Calculations on the point defect V_Mg (q = 0) (site 1 of 2) in Ti2HfMg3N6 (#12) (48-site supercell, all Δμ = 0 relative to the elemental phases) with r²SCAN+rVV10 (remark: doubtful: it includes the strain energy of another functional's geometry) yield an E_form of 5.79 eV.
With r²SCANh, we obtain for Pb2Mg2TeSSe2 (#2) a calculated bandgap energy of 1.61 eV.
Calculations on AlGaIrCa(11-20) surface (#160) (d_slab = 8.5 Å) with LDA yield a density of states N(E) averaged over approximately EF ± 0.2 eV of 0.721 states/eV per atom.
Calculations on HoLiSe2 (#166) with PBEsol yield a total magnetic moment per atom of 1.00 Bohr magnetons per atom.
Calculations on VNi7 (P-6m2) with vdW-DF3-opt1 yield a density of states N(E) averaged over approximately EF ± 0.4 eV of 1.581 states/eV per atom.
Calculations on Ba5V5O14 (P-3m1) with HSE06 (remark: doubtful) yield a highest spin magnetic moment among all atomic sites of 2.242 μ_B.
Calculations on TlK2Br3 (#71) with LDA (remark: doubtful) yield an electron effective mass m* of 0.54 m₀.
With PBEsol, we obtain for the point defect V_P (q = 0) (site 2 of 2) in Rb2P3 (#69) (30-atom supercell, P-rich conditions) an E_form of 1.73 eV.
Calculations on Cr2ReO6(100) surface (#136) (d_slab = 9.0 Å) with PBEsol yield a WF of 5.33 eV.
Calculations on Co2Fe (#123) with r2SCAN yield a lattice parameter along the a axis of 2.823 Å and a c of 8.479 Å.
Calculations on the point defect V_Ge (q = 0) in Lu2Ge2O7 (#12) (33-atom supercell) with r²SCAN+rVV10 yield a calculated largest gap near EF of 2.446 eV and a calculated HOMO-LUMO gap of 1.211 eV.
Calculations on BaCa7Pb16 (Pm) with PET-MAD-S 1.6 (machine-learned potential) yield a cell volume per atom of 31.7 Å³/atom.
With HSE06, we obtain for the (100) surface of Hg2ZnS3 (Cmc21) (18.1 Å film) a calculated bandgap energy of 1.70 eV.
With LDA, we obtain for the point defect Sn_Sc (site 3 of 3) in InSc5N6 (#10) (1 of 10 replaced) (remark: doubtful: it includes the strain energy of another functional's geometry) an energy of substitution of 5.44 eV.
Calculations on the point defect Hf_Sc (next to 12 Al, 1 La and 3 Sc) in Al8Sc3La (#156) (1 of 9 replaced) with PBEsol yield a density of states N(E) averaged over approximately EF ± 0.4 eV of 0.571 states/eV per atom.
Calculations on the point defect Cr_Ti in tetragonal perovskite TiPbO3 (1 of 8 replaced) with r2SCAN yield a lattice parameter along the a axis of 3.844 Å, a c of 4.426 Å, an average nearest-neighbor distance at the 5-coordinate dopant site of 1.894 Å and a relative change in volume per atom of -1.268 %.
Calculations on ZnCd2S2Te (#44) with PBEsol (remark: without LO-TO splitting) yield a highest optical phonon frequency at Γ of 279 cm⁻¹.
Calculations on the point defect As_N in AgNCO (#148) (1 of 12 replaced) with HSE06 yield a lattice parameter along the a axis of 16.12 Å, a c of 5.787 Å, an average nearest-neighbor distance at the 2-coordinate dopant site of 1.698 Å and a relative change in volume per atom of 2.168 %.
With r²SCAN+rVV10, we obtain for the (001) surface of Ca3CrN3 (Cmcm) (10.0 Å film) a highest spin magnetic moment among all atomic sites of 0.761 μ_B.
With PBEsol, we obtain for Bi2Ca5O2 (#123) (remark: doubtful) an ε∞ (isotropic average) of 11.51 and a long-wavelength index of refraction (isotropic average) of 3.393.
With HSE06, we obtain for V3Ti(100) surface (#129) (d_slab = 4.5 Å) a calculated bandgap energy of 0.00 eV.
With r²SCAN+D3(BJ), we obtain for a two-dimensional structure of TaHf2Se6 (#12) (1L) a density of states N(E) averaged over approximately EF ± 0.2 eV of 0.314 states/eV per atom.
Calculations on Al12RhIr3 (#44) with PET-MAD-S 1.6 (machine-learned potential) yield a cell volume per atom of 15.3 Å³/atom.
Calculations on CoSn4 (Ccce) with PET-OMat-S (machine-learned potential) yield a cell volume per atom of 22.9 Å³/atom.